Formula, System, Method, Remark, Result
bare Ru(0001), "reaction Hf(NMe2)4 → C8H23HfN4* + H* (by C-H scission; Hf(NMe2)4 = tetrakis(dimethylamido)hafnium) at a full inhibitor layer of HCOOH (bound by HCOOH → CHO2* + ½ H2; 7.6 per nm²), 1.57 nm² cell", r2SCAN+rVV10, "not checked against measurements; the inhibitors move aside, over an unknown barrier", "transition-state energy (relative to the separated reactants) 0.11 eV; activation barrier (from the adsorbed state) 1.10 eV; shift of the transition-state energy by the inhibitor (inhibited less uninhibited surface, each at its best site) 3.69 eV; reaction energy (from the separated reactants to the adsorbed products) -0.64 eV"
"Al₀.₇₅Sc₀.₂₅N, layered hexagonal, buckling suppressed by constraint, Ga dopant on 8.33% of cation sites", "clamped to the wurtzite phase's (0001) plane at +2% biaxial strain, one quasi-random Al32Sc12Ga4N48 cell", r2SCAN, not checked against measurements, energy relative to the wurtzite film 190.5 meV per formula unit